DFT results

Q: What does DFT-r2SCAN give for a Σ3(111) grain boundary in Mo?
A: The grain boundary energy per unit area is 2.06 J/m2, the excess volume V_ex is 0.283 Å and the RA product is 0.748 fΩ m².

Q: What does DFT-r2SCAN give for a (112̄1) boundary between two Ru grains?
A: The grain boundary energy per unit area is 1.02 J/m2, the excess volume V_ex is 0.0537 Å and the RA product is 0.4093 fΩ m².

Task: estimate the DFT-r2SCAN result for a Σ17(410) copper boundary in its second atomic arrangement.
Answer: grain boundary energy per unit area 1.22 J/m2 and excess volume V_ex 0.297 Å